First-principles data

Cr3C in Pnma, (010) surface, 6.6 Å film; PET-OMat-S (machine-learned potential); surface energy: 3.21 J/m²
monoclinic ordered Al2Te2.5S0.5 in Cm; PBEsol; volume: 31.7 Å³ per atom